Simulation summary

Q: What does DFT-LDA give for PbB2SO2F2 in Cm (remark: doubtful: the cell and its end members may not have kept one structure)?
A: The energy of mixing from PbB2O3F2 and PbB2S3F2 in the P31m structure is 48.07 meV/atom.